{"compound": "trigonal Si2CGe (11-20) surface", "space_group": "P3m1", "system": "3.4 Å thick layer", "method": "MS2", "VBM depth below vacuum [eV]": 4.59}
{"compound": "W4Ge3Si5", "space_group": "Amm2", "system": "neutral Si-on-W antisite (next to 2 Ge and 8 Si), 24-atom cell", "method": "r2SCAN+SOC", "average DOS within approximately ±0.4 eV of the Fermi level [states/eV per atom]": 0.245}
{"compound": "monoclinic Ti3Mo4", "space_group": "C2/m", "method": "PET-OMat-S (machine-learned potential)", "arithmetic mean of the Voigt and Reuss shear moduli [GPa]": 40.77, "Young's modulus E in the Hill approximation [GPa]": 113.7}
{"compound": "orthorhombic Ba2CdAs2 (100) surface", "space_group": "Cmc21", "system": "9.1 Å thick layer", "method": "PET-MAD-S 1.6 (machine-learned potential)", "specific surface energy [J/m2]": 0.79}
{"compound": "rhombohedral RhCo (11-20) surface", "space_group": "R-3m", "system": "3.9 Å thick layer", "method": "PET-OMat-S (machine-learned potential)", "specific surface energy [J/m2]": 2.28}
{"compound": "AlBN2", "space_group": "R3m", "system": "neutral N vacancy (next to 1 Al and 3 B), 28-atom cell, from the pure elements", "method": "MACE-MPA-0 (machine-learned potential)", "ΔEf [eV]": 3.74}
{"compound": "tetragonal WO3 (100) surface", "space_group": "P4/ncc", "system": "10.7 Å thick layer", "method": "DFT-PBE", "VBM depth below vacuum [eV]": 8.61}
{"compound": "orthorhombic W2Ag", "space_group": "Fmmm", "method": "EAM (force field)", "remark": "without LO-TO splitting", "highest phonon wavenumber at q = 0 (without LO–TO splitting) [1/cm]": 200}
{"compound": "cubic ScCoTe (110) surface", "space_group": "F-43m", "system": "6.3 Å thick layer", "method": "DFT-PBEsol", "electron affinity [eV]": 3.17}
{"compound": "Na3LiCl4", "space_group": "Pm-3m", "method": "DFT-PBEsol", "average high-frequency dielectric constant": 2.658, "isotropically averaged refractive index n(λ → ∞)": 1.630, "birefringence (ne − no)": 0.000}
{"compound": "Ru (10-10) surface", "system": "14.1 Å thick layer", "method": "PBE+D2", "remark": "doubtful: it includes the strain energy of another functional's geometry", "specific surface energy [J/m2]": 3.98}
{"compound": "rhombohedral Ti2CoCuSb2 (11-20) surface", "space_group": "R3m", "system": "4.2 Å thick layer", "method": "DFT-PBEsol", "workfunction [eV]": 4.33}
{"compound": "monoclinic Ba2CaB2O6 (100) surface", "space_group": "C2/m", "system": "12.6 Å thick layer", "method": "HSE06@PBE", "VBM depth below vacuum [eV]": 5.29}
{"compound": "GeBr2", "system": "2D sheet", "method": "DFT-PBEsol", "VBM depth below vacuum [eV]": 6.37}
{"compound": "Ba4HgCdSn2", "space_group": "R-3m", "method": "DFT-PBE", "remark": "without LO-TO splitting", "highest phonon wavenumber at q = 0 (without LO–TO splitting) [1/cm]": 90}
{"compound": "monoclinic Mg3Zn2O5 (100) surface", "space_group": "C2/m", "system": "4.3 Å thick layer", "method": "DFT (LDA)", "workfunction [eV]": 5.21}